Computed values

| Formula | Case | Method | Remark | Quadrupole interaction constant C_Q of the ⁷¹Ga nucleus [MHz] | EFG tensor asymmetry |
|---|---|---|---|---|---|
| amorphous InGaZnO4 (cooled at 270 K/ps) | Ga atom (with a share of the trapped electrons; neighbours O at 1.84, 1.88 and 1.97 Å; nearest metal Zn at 2.52 Å; 1.47 Å from the defect) at an O vacancy (charge 0; the missing O was bonded to 1 Ga and 2 Zn; nearest metals Ga at 1.5 Å, Zn at 1.7 Å, Zn at 1.9 Å, Ga at 2.7 Å and Ga at 2.7 Å) | r2SCAN | such values missed their lab check; a learned potential made the glass; includes a lasting rearrangement of the glass; the sign means little, as η is near 1 | -15.3 | 0.91 |